Calculated properties

Calculations on minium (Pb₃O₄) with G0W0@r2SCAN (with r2SCAN's spin-orbit coupling added) yield a calculated excess of the least direct gap over the band gap by G0W0 with spin-orbit coupling of 0.06 eV. With G0W0@r2SCAN (with r2SCAN's spin-orbit coupling added), we obtain for Ag2 Ge1 Mg1 S4 (I4̄2m) a calculated excess of the least direct gap over the band gap by G0W0 with spin-orbit coupling of 0.00 eV.